DFT results

Li₇TaO₆ (P1)
functional: DFT (r2SCAN)
atomic volume: 9 Å^3/atom

beta-zinc pyrophosphate (C2/m)
functional: derived from r2SCAN and from AFQMC on cohesion (with the RPA's size correction)
AFQMC cohesive energy density: 0.451 eV/Å³

MgZr2H6 (R-3m)
functional: the RPA on the volume (on r2SCAN's orbitals)
RPA equilibrium volume: 8.84 Å^3/atom

alpha-sodium aluminum hexahydride, species: H2
functional: DFT (r2SCAN)
mean reaction energy for full H₂ release: 0.88 eV per molecule
total releasable H₂ content by weight: 5.93 %